{"formula": "ScMnGe", "sg": "P4/nmm, tetragonal", "xc": "PBEsol+DMFT", "largest lasting moment of a d shell in the paramagnet [μB]": 2.298, "largest instantaneous moment of a d shell [μB]": 2.832}
{"formula": "Ti6CBi2", "sg": "I4/mmm, tetragonal", "xc": "MACE-MPA-0 (machine-learned potential)", "remark": "doubtful: it relaxed to a cell whose proportions differ from the given one's by over 8%", "bulk modulus [GPa]": 119}
{"formula": "TaNb4Ge3", "sg": "C2/c, monoclinic", "case": "neutral tantalum-on-niobium antisite (Ta_Nb), 32-atom cell", "xc": "hybrid DFT (HSE06)", "density of states within about 0.4 eV of the Fermi level [states/eV per atom]": 0.410}
{"formula": "α-LiIO3", "case": "(10-10) surface plane, 4.7 Å film", "xc": "vdW-DF-C09", "electron affinity [eV]": 1.87}
{"formula": "HfRhPdSn", "sg": "F-43m", "case": "neutral Pd vacancy, 32-atom cell", "xc": "TM", "density of states within about 0.4 eV of the Fermi level [states/eV per atom]": 0.608}
{"formula": "Cs2NbSeCl5", "sg": "I4mm", "case": "(100) surface, 14.6 Å film", "xc": "DFT-LDA", "remark": "doubtful: it includes the strain energy of another functional's geometry", "surface energy [J/m²]": 0.12}
{"formula": "TiMn2Pt3", "sg": "Cmmm, orthorhombic", "case": "(010) surface plane, 11.8 Å film", "xc": "DFT (PBEsol)", "remark": "not the ground state", "surface energy [J/m²]": 2.27}
{"formula": "Ca3PdGe3", "sg": "Cmcm", "case": "neutral Ge interstitial, 28-atom cell, from the pure elements", "xc": "r2SCAN+D3(BJ)", "remark": "doubtful: it includes the strain energy of another functional's geometry", "formation energy [eV]": 1.06}
{"formula": "MgCd2STe2", "sg": "Cm, monoclinic", "xc": "hybrid DFT (HSE06)", "lattice constant a [Å]": 16.41, "lattice constant b [Å]": 4.465, "lattice constant c [Å]": 10.62}
{"formula": "α-RuP4", "case": "(010) surface plane, 11.6 Å film", "xc": "HSEsol", "theoretical band gap [eV]": 0.94, "experiment": "bulk RuP4 (r, CdP4 type, P21/c): band gap 0.38 eV (powder, 300 to 500 K, thermal gap, twice the resistivity activation energy, resistivity vs temperature)"}
{"formula": "HfTiTaPd", "sg": "P4mm", "case": "(110) surface, 11.4 Å film", "xc": "DFT (PBEsol)", "work function [eV]": 4.19}
{"formula": "MgHg2Te3", "sg": "Cc, monoclinic", "case": "(010) surface plane, 13.7 Å film", "xc": "DFT (r2SCAN)", "theoretical smallest direct gap [eV]": 1.152}
{"formula": "Ba3RuFe2O9", "sg": "P-3m1, trigonal", "case": "cobalt replacing iron (Co_Fe), 1 in 4", "xc": "DFT (r2SCAN)", "lattice constant a [Å]": 5.627, "lattice constant c [Å]": 6.901, "mean distance from the doped site to its 6 nearest neighbours [Å]": 2.014, "change in volume per atom [%]": -0.773}
{"formula": "Ta3MoGa2C2", "sg": "P3m1, trigonal", "case": "(11-20) surface plane, 7.7 Å film", "xc": "r2SCAN+SOC", "work function [eV]": 3.99}
{"formula": "GaAs", "sg": "P4_2/mnm, tetragonal", "case": "(100) surface plane, 13.8 Å film", "xc": "hybrid DFT (HSE06)", "surface energy [J/m²]": 0.43, "experiment": "GaAs (F-43m): surface energy 0.76 J/m² (single crystal, (110) face, double cantilever beam)"}
{"formula": "Ca3Ag2Zn2P4", "sg": "P-3m1, trigonal", "case": "sodium replacing calcium (Na_Ca) (next to 3 Ag, 6 P and 3 Zn), 1 in 9", "xc": "DFT (r2SCAN)", "lattice constant a [Å]": 4.185, "lattice constant c [Å]": 14.66, "mean distance from the doped site to its 12 nearest neighbours [Å]": 3.164, "change in volume per atom [%]": -0.264}
{"formula": "Ti4Mo3Al9", "sg": "P4/mmm", "case": "W substituting for Ti (site 2 of 3), 1 in 8", "xc": "optB88-vdW", "remark": "doubtful: it includes the strain energy of another functional's geometry", "substitution energy [eV]": 1.03}
{"formula": "AgHg2InSe4", "sg": "I-42m", "xc": "DFT (PBEsol)", "lattice constant a [Å]": 6.096, "lattice constant c [Å]": 12.08}
{"formula": "ZnCdHgS3", "sg": "Cc, monoclinic", "xc": "r2SCAN+D3(BJ)-ATM+SOC", "formation energy [eV per atom]": -0.72}
{"formula": "CsNa2H2F", "sg": "Immm, orthorhombic", "case": "(010) surface plane, 11.5 Å film", "xc": "HISS+SOC", "electron affinity [eV]": 0.60}
{"formula": "RuCoGaGe", "sg": "F-43m, cubic", "xc": "DFT (PBEsol)", "formation energy [eV per atom]": -0.25}
{"formula": "In2TeMoO8", "sg": "Cmmm, orthorhombic", "case": "(010) surface plane, 3.5 Å film", "xc": "DFT (r2SCAN)", "remark": "doubtful: the cell's symmetry or starting geometry may have kept it from a lower structure", "shortest distance between two atoms [Å]": 1.905}
{"formula": "ordered Mn3Si0.75Ge0.25", "sg": "Pm-3m, cubic", "xc": "MACE-MPA-0 (machine-learned potential)", "volume [Å³ per atom]": 11.1}
{"formula": "Zr4CuC2N", "sg": "R-3m, rhombohedral", "case": "(11-20) surface plane, 4.9 Å film", "xc": "SOGGA", "theoretical band gap [eV]": 0.00}